Computed values

Formula  Case  Method  Remark  Result
the gas-phase dissociative electron attachment e⁻ + IrCp(CO)(PF3) → IrCp(CO) + PF3⁻  -  B2GP-PLYP-D3(BJ)//ωB97X-D3(BJ)  not checked against measurements; a ground state's spin is unsure  thermochemical onset at 0 K 3.63 eV
SiGe:P (F-43m, [P] = 1.5×10²¹ cm⁻³, 6.25% of the Si sublattice)  ordered alloy, neutral dopants in a periodic supercell, undoped r2SCAN lattice parameters, without SOC  TASK on r2SCAN geometries  not checked against measurements  number of free electrons per dopant atom 1
gaseous CdMe2⁺  doublet, cation of: dimethylcadmium  ωB97X-D3(BJ)  -  distance from central Cd to ligand C 2.233 Å; θ(C–Cd–C) 180 °
zinc-blende InP  vanadium-on-In substitution, charge state 0, 2 unpaired spins, defect concentration 1e20 cm⁻³  r2SCAN + T-matrix and Boltzmann transport  this method missed its lab check; leaves out scattering by the defect's spin or reorientation  relative lowering of the 300 K lattice thermal conductivity 47 %; increase in thermal resistivity at 300 K 14 m K/kW